Computed values

Task: estimate the PBEsol+D3(BJ) result for InGaSSe (R3m, no. 160).
Answer: calculated band gap 0.65 eV

Q: What does DFT-PBEsol give for AgCuO (P21/m)?
A: The calculated band gap is 0.51 eV.

Q: What does mBEEF give for CsMg$_4$SbAs$_2$ (P4/mmm, no. 123)?
A: The volume is 29.2 Å³ per atom.

Q: What does r2SCAN-L give for HfRh4In2Si (P4/mmm)?
A: The calculated band gap is 0.00 eV.